DFT results

Formula	System	Method	Remark	Result
N diffusion along the Cu(111)/Ti(0001) coincidence interface	4:3 coincidence cell, rotation angle 30°, Ti strained by -0.6% and -0.6%	GGA-PBEsol	the same calculation in r2SCAN missed its lab check; an idealized interface; metastable, as the host can rebuild around the defect; the defect probably lies lower away from the interface	E$_{seg}$ relative to the most stable bulk Cu site (negative = bound) -3.69 eV
4H-SiC	$\mathrm{C_{i}}$-$\mathrm{C_{i}}$ associate, total magnetic moment 1 μB for q = +1 and 0 μB for q = 0	HISS + one-dimensional multiphonon theory with HSE06 coupling	from an extrapolated curve; such values missed their lab check badly, and real capture can be far faster	direct multiphonon hole capture cross-section at room temperature, charge state 0 3.8e-16 cm²